DFT results

crystal  system  method  remark  result
clean Ru(0001)  reaction HfCp2Cl2 → Hf(C5H5)2Cl* + Cl* (HfCp2Cl2 = dichlorobis(cyclopentadienyl)hafnium) at a full inhibitor layer of (dimethylamino)trimethylsilane (bound by SiMe3(NMe2) → SiC5H14N* + ½ H2; 1.9 per nm²), A = 1.57 nm² per cell  r2SCAN+rVV10  not checked against measurements; a product has no bond to the surface, and might desorb; other bonds change too; the inhibitors move aside, over an unknown barrier  reaction energy before product desorption, relative to the separated reactants -0.25 eV
clean Mo(110)  reaction SiMe3(NHSiMe3) → C6H18NSi2* + H* (by C-H scission; SiMe3(NHSiMe3) = hexamethyldisilazane), A = 1.12 nm² per cell  rev-vdW-DF2//r2SCAN+rVV10  not checked against measurements  adsorbed-product state energy with respect to the isolated reactants (with annealing of the surface) -1.93 eV
amorphous SiO₂ terminated with free OH groups at 1.4 per nm²  etch step (*O)3Si(OH) + HF(g) + H2O(g) → (*O)2SiF(OH) + *OH + H2O(g) (HF breaking the Si-O back bond, with H2O as the proton's relay), Si site with initial Si-O bond lengths of 1.62, 1.63, 1.65 and 1.66 Å, cleavage of the 1.66 Å bond, 1.45 nm² surface cell  RPBE//r2SCAN+rVV10  not checked against measurements; one patch of a glass that a learned potential made; one site of one small amorphous model; other bonds change too; the surface is metastable, as it has a lower form  reaction energy from separated reactants to separated products -1.26 eV; desorption energy E_des of the volatile product 0.28 eV
reaction Ir(cod)(Cp)* + O* → Ir(cod)* + cyclo[CH(O)CHCHCHCH]* on Ir(211)  cod: 1,5-cyclooctadiene  optB88-vdW//rev-vdW-DF2  this method puts whole depositions too far uphill  ΔrE for separately adsorbed species -2.64 eV